TaPt5 (P2/m) / HSE12s / computed band gap: 0.0 eV